First-principles data

TaMoRu2Si2 [Pmm2, orthorhombic], superlattice with a 1 + 1 repeat / r²SCAN / atomic volume 14.3 Å³/atom
VSe2 [P-3m1] / rev-vdW-DF2 / density of electronic states g(E) within roughly 0.4 eV on either side of the Fermi level 0.654 states/eV per atom / spin polarisation in the vicinity of the Fermi level 4.19 % / max. atomic spin moment m$_s$ 0.474 μ_B
CoNiGa$_2$ [P4/mmm], 3:3 superlattice / PBEsol / atomic volume 11.7 Å³/atom
NiAs-type ScTe [P63/mmc] / SCAN / calculated band gap E$_g$ 0.00 eV
Ta2Si3 [C2/m] / r²SCAN / calculated band gap E$_g$ 0.00 eV
AgScS2 [I-42d] / PET-MAD-S 1.6 (machine-learned potential) / atomic volume 24.2 Å³/atom
AlAs [P4$_2$/mnm] / r²SCAN / formation energy -0.56 eV atom⁻¹; vs measured: AlAs (F-43m): formation enthalpy = -27 kcal/mol
CdHgSe$_2$ [P$\bar{4}$m2], 3:3 superlattice / r²SCAN / bulk modulus B$_0$ 51 GPa
Cr$_2$Co$_2$SiGe [P$\bar{3}$m1], 4:4 superlattice / PBEsol / total magnetic moment per atom 0.67 μB per atom
TiZrTa$_2$Ge$_2$ [I4mm] / r²SCAN / atomic volume 17.9 Å³/atom
NpO$_2$F$_2$, ultrathin sheet / HSE06 / total magnetic moment per atom 0.20 μB per atom
Te$_2$As$_2$S, ultrathin sheet, two monolayers in the same orientation, tellurium above sulfur / v2-sregTM / ionization potential 4.89 eV